When Li2Fe3F8 (P-1) is calculated with HSE06, the theoretical least direct gap is 3.82 eV, the density is 3.76 g/cm³ and the energy above competing phases is 26 meV/atom. When Ba4Nb2O12W (R3m) is calculated with r2SCAN, the theoretical least direct gap is 3.21 eV. We ran HSE06 on Ca2In2S4Se (P-3m1) and found that its theoretical least direct gap is 1.09 eV. We ran HSE06 on Cd2MgSe3 (Imm2) and found that its theoretical least direct gap is 2.11 eV, its theoretical band gap with spin-orbit coupling is 1.99 eV, its density is 4.80 g/cm³ and its energy above competing phases is 3 meV/atom. We ran r2SCANh on Ga2SnTe (I-42d) and found that its theoretical least direct gap is 0.75 eV, its theoretical band gap with spin-orbit coupling is 0.57 eV, its density is 5.39 g/cm³ and its energy above competing phases is 33 meV/atom. When InS3Sb (Pnma) is calculated with HSE06+D3, the theoretical least direct gap is 2.16 eV, the density is 4.92 g/cm³ and the energy above competing phases is -12 meV/atom. We ran HSE06 on AsCuIn2Te2 (Cm) and found that its theoretical least direct gap is 0.64 eV and its theoretical band gap with spin-orbit coupling is 0.46 eV. We ran HSE06 on Bi3Br2O4Tl (Amm2) and found that its theoretical least direct gap is 2.91 eV.